DFT-PBE predicts that substitutional Cl on the Se site (Cl_Se) in a sheet of SSeTi (1 in 12) (remark: doubtful) has a work function of 5.3 eV.
PBE+rVV10L predicts that the (111) face of face-centered cubic platinum (20.6 Å film) has a work function of 5.8 eV. As measured, it has a work function of 5.8 eV (single crystal, (111) face).
DFT-r2SCAN predicts that the (100) face of marcasite-type iron diselenide (Pnnm) (16.5 Å film) has a work function of 4.7 eV.
DFT-PBE gives the (010) face of monoclinic intermetallic MoAg (P2_1/m) (6.1 Å film) a work function of 4.5 eV.
DFT-PBE predicts that the (110) surface of Ag (Fm-3m) (4.4 Å film) has a work function of 4.3 eV. When it is measured, the work function is 4.52 eV (single crystal, (110) face, photoelectric).
DFT-PBEsol predicts that the (10-10) face of hexagonal intermetallic MgGdGa (P-62m) (18.8 Å film) has a work function of 3.2 eV.
DFT-PBEsol gives the (001) face of monoclinic intermetallic Au2Ni3Sn2 (C2/m) (15.1 Å film) a work function of 4.4 eV.
AM05 gives the (010) face of orthorhombic MgZn3O4 (magnesium zinc oxide) (Amm2) (3.9 Å film) a work function of 4.9 eV.